Calculated properties

| compound | space group | case | method | remark | result | measured |
|---|---|---|---|---|---|---|
| PdAgZnIn | F-43m | - | mBEEF | - | DOS near E<sub>F</sub> (about ±0.2 eV) 0.267 states/eV per atom; avg. Fermi velocity v<sub>F</sub> 13.06 10⁵ m/s | - |
| Ni2C | Pnnm | - | GGA-PBEsol | - | DOS near E<sub>F</sub> (about ±0.2 eV) 0.241 states/eV per atom | - |
| A15 W | - | - | AM05 | - | DOS near E<sub>F</sub> (about ±0.2 eV) 0.300 states/eV per atom | - |
| La5 P4 Sb1 | C2/m | +1% biaxial strain in the (001) plane, other dimensions held | GGA-PBEsol | doubtful: the average over energy may be far from the value at the Fermi level itself, and can even change the other way | DOS near E<sub>F</sub> (about ±0.2 eV) 0.161 states/eV per atom | - |
| BaCrF6 | Fm-3m | on the lattice of SrCrF6 | LDA | - | DOS near E<sub>F</sub> (about ±0.2 eV) 0.958 states/eV per atom; spin polarization P close to the Fermi level 100 %; maximum atom-resolved spin moment 1.821 Bohr magnetons | - |
| FeCuGa2 | P4/mmm | - | LDA | - | DOS near E<sub>F</sub> (about ±0.2 eV) 0.611 states/eV per atom; avg. Fermi velocity v<sub>F</sub> 3.883 10⁵ m/s; spin polarization P close to the Fermi level -21.83 %; maximum atom-resolved spin moment 1.210 Bohr magnetons | - |
| Ni2 Sc1 | Fd-3m | -1% uniaxial strain along [001] | GGA-PBEsol | - | DOS near E<sub>F</sub> (about ±0.2 eV) 0.718 states/eV per atom; energy relative to the unstrained structure 0.570 meV atom⁻¹; σ<sub>uniaxial</sub> (tensile > 0) -1.408 GPa | - |
| CoNi5Si3 | I-4m2 | - | rev-vdW-DF2 | - | DOS near E<sub>F</sub> (about ±0.2 eV) 0.441 states/eV per atom | - |
| corundum-type Ti<sub>2</sub>O<sub>3</sub> | - | -1.5% uniaxial strain along [1-100] | r²SCAN | - | DOS near E<sub>F</sub> (about ±0.2 eV) 0.499 states/eV per atom; energy relative to the unstrained structure 2.048 meV atom⁻¹; σ<sub>uniaxial</sub> (tensile > 0) -3.601 GPa | - |
| Au2 Mn1 Sn1 | Fm-3m | +0.75% uniaxial strain along [111] | MS2 | - | DOS near E<sub>F</sub> (about ±0.2 eV) 0.263 states/eV per atom; avg. Fermi velocity v<sub>F</sub> 9.056 10⁵ m/s; spin polarization P close to the Fermi level -31.35 %; maximum atom-resolved spin moment 3.987 Bohr magnetons; energy relative to the unstrained structure 0.237 meV atom⁻¹; σ<sub>uniaxial</sub> (tensile > 0) 0.644 GPa | - |
| Bi1 Li1 Mg1 Pt1 | F-43m | - | HSE | - | DOS near E<sub>F</sub> (about ±0.2 eV) 0.159 states/eV per atom; avg. Fermi velocity v<sub>F</sub> 7.386 10⁵ m/s | - |
| Cr2 Hf1 V5 | I4/mmm | - | r2SCAN+rVV10 | - | DOS near E<sub>F</sub> (about ±0.2 eV) 1.532 states/eV per atom | - |
| Al3 Co3 Ta1 Ti1 | Pmm2 | - | rVV10 | doubtful: the cells may be in different spin or electronic states, so their differences needn't come from the stated change | DOS near E<sub>F</sub> (about ±0.2 eV) 0.840 states/eV per atom | - |
| Lu4CGa2 | I4/mmm | - | r²SCAN | - | DOS near E<sub>F</sub> (about ±0.2 eV) 0.302 states/eV per atom; polycrystalline shear modulus in the Voigt-Reuss-Hill approximation 27.16 GPa; polycrystalline Young's modulus (Hill) 72.87 GPa; c<sub>11</sub> 177.0 GPa; c<sub>12</sub> 7.67 GPa; c<sub>13</sub> 50.96 GPa | - |
| Ge3 Si1 Ta1 W1 | C2 | - | r²SCAN | - | DOS near E<sub>F</sub> (about ±0.2 eV) 0.394 states/eV per atom | - |
| Al4 Ca2 Ge3 Li1 | P-4m2 | - | GGA-PBEsol | - | DOS near E<sub>F</sub> (about ±0.2 eV) 0.381 states/eV per atom | - |
| Cu3 Ni5 | Cmmm | - | GAM | - | DOS near E<sub>F</sub> (about ±0.2 eV) 1.320 states/eV per atom; spin polarization P close to the Fermi level -74.81 %; maximum atom-resolved spin moment 0.644 Bohr magnetons | - |
| Cd3 Fe1 Ir4 | P4/mmm | - | r²SCAN | - | DOS near E<sub>F</sub> (about ±0.2 eV) 0.602 states/eV per atom; spin polarization P close to the Fermi level -7.55 %; polycrystalline shear modulus in the Voigt-Reuss-Hill approximation 64.53 GPa; polycrystalline Young's modulus (Hill) 174.3 GPa; c<sub>11</sub> 314.9 GPa; c<sub>12</sub> 95.48 GPa | - |
| Ba1 Cu1 O1 S1 | Pmmm | - | r²SCAN | - | DOS near E<sub>F</sub> (about ±0.2 eV) 0.364 states/eV per atom; avg. Fermi velocity v<sub>F</sub> 4.685 10⁵ m/s | - |
| Ge1 Hf1 Si2 W2 | Amm2 | - | HSE | - | DOS near E<sub>F</sub> (about ±0.2 eV) 0.336 states/eV per atom | - |
| rock salt PuSb | - | - | PBEsol+SOC | - | DOS near E<sub>F</sub> (about ±0.2 eV) 3.457 states/eV per atom; maximum atom-resolved spin moment 4.619 Bohr magnetons; maximum magnitude of the site-projected orbital moment 2.996 Bohr magnetons | ordered moment 0.63 μB (for Pu) |
| In1 Ni1 Zn2 | P6<sub>3</sub>/mmc | - | GGA-PBEsol | - | DOS near E<sub>F</sub> (about ±0.2 eV) 0.288 states/eV per atom | - |
| Bi2 Pb1 Sr1 | P4/mmm | - | r2SCAN+SOC | - | DOS near E<sub>F</sub> (about ±0.2 eV) 0.486 states/eV per atom; avg. Fermi velocity v<sub>F</sub> 6.355 10⁵ m/s | - |
| Mo5Pt4Mn | P4/mmm | - | HSE | doubtful | DOS near E<sub>F</sub> (about ±0.2 eV) 0.623 states/eV per atom | - |
| Ba2FeNbO6 | P4/mmm | started as Cm | LAK | - | DOS near E<sub>F</sub> (about ±0.2 eV) 0.106 states/eV per atom; spin polarization P close to the Fermi level -40.56 %; maximum atom-resolved spin moment 4.113 Bohr magnetons | - |
| Al4 As1 N2 Sb1 | Pmm2 | +1% biaxial strain in the (100) plane | HSE | - | DOS near E<sub>F</sub> (about ±0.2 eV) 0.132 states/eV per atom | - |
| ZrSiC2 | Pmm2 | - | rev-vdW-DF2 | - | DOS near E<sub>F</sub> (about ±0.2 eV) 0.405 states/eV per atom | - |
| Hg2 Te3 Zn1 | P-3m1 | - | HSE | doubtful | DOS near E<sub>F</sub> (about ±0.2 eV) 0.458 states/eV per atom | - |
| C2 Ge2 Sn1 | Imm2 | - | r2SCAN+rVV10 | - | DOS near E<sub>F</sub> (about ±0.2 eV) 0.177 states/eV per atom | - |
| Au2 Mn1 | I4/mmm | - | r²SCAN | - | DOS near E<sub>F</sub> (about ±0.2 eV) 0.321 states/eV per atom; avg. Fermi velocity v<sub>F</sub> 8.676 10⁵ m/s; spin polarization P close to the Fermi level -13.20 %; polycrystalline shear modulus in the Voigt-Reuss-Hill approximation 33.89 GPa; polycrystalline Young's modulus (Hill) 93.57 GPa; c<sub>11</sub> 139.2 GPa | - |
| Fe3 Pd3 Pt2 | P-4m2 | +4.5% biaxial strain in the (001) plane | r²SCAN | - | DOS near E<sub>F</sub> (about ±0.2 eV) 0.640 states/eV per atom; spin polarization P close to the Fermi level -49.65 %; maximum atom-resolved spin moment 3.303 Bohr magnetons | - |
| Ni1 Pt4 Ru1 Si4 | Amm2 | on the lattice of RuPt4NiGe4 | LDA | - | DOS near E<sub>F</sub> (about ±0.2 eV) 0.510 states/eV per atom | - |